Calculated properties

Calculations on CaB2C6 (Cmmm) with DFT-r2SCAN yield an energy of formation of -0.22 eV/atom.
Calculations on tetragonal cesium mercury fluoride (Cs2HgF4) (I4/mmm) with DFT-r2SCAN yield a calculated band gap of 2.58 eV.
With r²SCAN+rVV10, we obtain for tetragonal Br2CrIK (P4/mbm) an energy of formation of -1.26 eV/atom.
Calculations on monoclinic B2F2FeO3 (Cm) with r²SCAN+U yield a volume of 10.1 Å³/atom.
Calculations on cubic calcium aluminum oxide (Ca2Al3O6) (I-43m) with DFT-r2SCAN yield a net moment of 0.00 μB/atom.
Calculations on tetragonal intermetallic Sr5Ni2Sn (I4/mcm) with DFT-r2SCAN yield a density of 4.29 g/cm³, a cohesive energy of 2.90 eV/atom and a states at Fermi level of 0.56 per eV per atom.
With DFT-HSE06, we obtain for monoclinic iron iridium technetium oxide (Fe2IrTcO8) (P2) a volume of 10.4 Å³/atom.
Calculations on monoclinic sodium hafnium selenide (Na2HfSe3) (C2/m) with DFT-r2SCAN yield a net moment of 0.00 μB/atom.
Calculations on hexagonal lutetium yttrium chloride (LuYCl6) (P-6) with DFT-HSE06 yield a calculated least direct gap of 5.25 eV.
With r²SCAN+rVV10, we obtain for trigonal ordered Cs0.5Na2.5As (P-3m1) a net moment of 0.00 μB/atom.
Calculations on cubic calcium copper oxide (CaCu3O4) (Pm-3n) with DFT-PBE yield a density of 5.56 g/cm³, an energy above competing phases of -24 meV/atom, a cohesive energy of 4.31 eV/atom and a states at Fermi level of 0.42 per eV per atom.
With DFT-r2SCAN, we obtain for orthorhombic scandium zirconium silicide (Sc3ZrSi8) (Pmm2) a volume of 16.8 Å³/atom.
With r²SCAN+U, we obtain for orthorhombic BeMnO4Si (I2_12_12_1) a net moment of 0.00 μB/atom.
With DFT-r2SCAN, we obtain for monoclinic Ni3Cm4O9 (C2/m) a shear modulus of 48 GPa and a Young's modulus of 129 GPa.
With DFT-PBE, we obtain for orthorhombic ordered Ta0.5Nb0.5NiSi (Pmn2_1) a density of 9.11 g/cm³, an energy above competing phases of -1 meV/atom, a cohesive energy of 6.34 eV/atom and a states at Fermi level of 0.62 per eV per atom.
Calculations on rhombohedral cesium bismuth fluoride (Cs3BiF6) (R-3) with DFT-r2SCAN yield a density of 4.42 g/cm³, an energy above competing phases of 15 meV/atom and a cohesive energy of 3.78 eV/atom.